Computed values

compound; symmetry; functional; remark; result
AgAlSe2 (silver aluminium selenide); P-4m2, no. 115; r2SCAN and r2SCAN+rVV10; signs depend on the cell's orientation; "electronic contribution to the electro-optic coefficient r51 0.06 pm/V; electronic contribution to the electro-optic coefficient r13 0.07 pm/V"
MgAl2O4; P3m1; r2SCAN; signs depend on the cell's orientation; "electronic contribution to the electro-optic coefficient r33 0.07 pm/V; electronic contribution to the electro-optic coefficient r22 -0.05 pm/V; electronic contribution to the electro-optic coefficient r51 -0.03 pm/V; electronic contribution to the electro-optic coefficient r13 -0.03 pm/V"
CaAl2SiN4; Pmn21; r2SCAN; signs depend on the cell's orientation; "electronic contribution to the electro-optic coefficient r23 -0.11 pm/V; electronic contribution to the electro-optic coefficient r42 -0.11 pm/V; electronic contribution to the electro-optic coefficient r33 0.15 pm/V"
GaAlN2; Pmc21; r2SCAN; signs depend on the cell's orientation; "electronic contribution to the electro-optic coefficient r33 -0.02 pm/V; electronic contribution to the electro-optic coefficient r13 0.16 pm/V"
Be2 Ho2 O7 Si1; P-421m, no. 113; r2SCAN; signs depend on the cell's orientation; "electronic contribution to the electro-optic coefficient r41 -0.10 pm/V; electronic contribution to the electro-optic coefficient r63 -0.10 pm/V"
Al2 Cu2 S1 Se3; C2, no. 5; r2SCAN; signs depend on the cell's orientation; "electronic contribution to the electro-optic coefficient r63 -0.10 pm/V; electronic contribution to the electro-optic coefficient r52 -0.10 pm/V; electronic contribution to the electro-optic coefficient r43 0.04 pm/V; electronic contribution to the electro-optic coefficient r41 -0.10 pm/V; electronic contribution to the electro-optic coefficient r12 -0.25 pm/V; electronic contribution to the electro-optic coefficient r32 0.04 pm/V"